| formula | symmetry | system | method | remark | result |
|---|---|---|---|---|---|
| strontium molybdenum oxide Sr$_{3}$MoO$_{6}$ | R$\bar{3}$, rhombohedral | Sr-site La, 1 in 12 | DFT-HSE06 | - | calculated max. energy gap near E$_{F}$ 2.492 eV; calculated ε(lowest unoccupied) − ε(highest occupied) 1.464 eV; net spin magnetic moment per cell 1 Bohr magnetons; highest spin magnetic moment among all atomic sites 0.580 Bohr magnetons |
| intermetallic Mg$_{6}$In$_{2}$Ga | P$\bar{6}$2m, hexagonal | - | r²SCAN+SOC | doubtful: it includes the strain energy of another functional's geometry | enthalpy of formation -0.1 eV per atom |
| niobium tungsten iridium oxide NbWIrO$_{9}$ | P3, trigonal | - | GAM | - | N(E) within ~0.4 eV of E$_{F}$ 0.402 states/eV per atom |
| (110) intermetallic MgZrCo surface | Cmcm, orthorhombic | 12.4 Å film | DFT-r2SCAN | - | mean nearest-neighbor separation 2.516 Å; geometric slab thickness excluding atomic radii 11.77 Å; minimum nearest-neighbour distance 2.290 Å |
| (11$\bar{2}$0) intermetallic La$_{2}$Pt$_{3}$PdSn$_{2}$ surface | P3m1, trigonal | 11.5 Å film | rMS-RPBEl | - | N(E) within ~0.2 eV of E$_{F}$ 0.667 states/eV per atom |
| YGa6Al | P4/mmm | neutral Al vacancy, 64-atom cell, from the pure elements | DFT-r2SCAN | - | formation energy 0.0 eV |
| titanium telluride TiTe$_{2}$ | R$\bar{3}$m, rhombohedral | neutral missing Ti atom, 36-atom cell | HSE12s | - | N(E) within ~0.4 eV of E$_{F}$ 0.280 states/eV per atom |
| (001) intermetallic NbSn$_{2}$ surface | I4/mmm, tetragonal | 18.5 Å film | DFT-r2SCAN | - | N(E) within ~0.2 eV of E$_{F}$ 0.449 states/eV per atom |
| Ti2Mo3 | R-3m | (11-20) surface, 13.2 Å film | BEEF-vdW | - | N(E) within ~0.2 eV of E$_{F}$ 1.034 states/eV per atom |
| (100) NaAg$_{2}$AsO$_{4}$ surface | I$\bar{4}$2m, tetragonal | 7.4 Å film | MACE-MPA-0 (machine-learned potential) | - | surface energy 0.7 J m-2 |
| ScAlGe | Cmcm | (100) surface, 9.8 Å film | mBEEF | doubtful: it includes the strain energy of another functional's geometry | surface energy 1.3 J m-2 |
| indium aluminum arsenide In$_{2}$AlAs$_{3}$ | C2, monoclinic | (100) slab, 6.3 Å film | SOGGA | - | EA 4.7 eV |
| yttrium telluride Y$_{2}$Te$_{3}$ | Fddd, orthorhombic | (001) slab, 6.4 Å film | DFT-HSE06 | - | surface energy 0.4 J m-2 |
| ordered LaSi$_{0.875}$Ge$_{0.125}$ | Cm, monoclinic | - | HSE03 | - | N(E) within ~0.4 eV of E$_{F}$ 0.677 states/eV per atom; LaGe–LaSi mixing energy (Cmcm endmembers as reference) 2.366 meV/atom |
| intermetallic Pt$_{2}$Sn$_{3}$ | P6$_{3}$/mmc, hexagonal | - | rev-vdW-DF2 | - | N(E) within ~0.4 eV of E$_{F}$ 0.365 states/eV per atom |
| intermetallic PdAu$_{2}$Cu$_{2}$Zn$_{2}$ | C2/m, monoclinic | - | PET-OMAD-S (machine-learned potential) | - | frequency of the lowest Γ-point optical mode (negative values denote imaginary frequencies) 65.78 1/cm |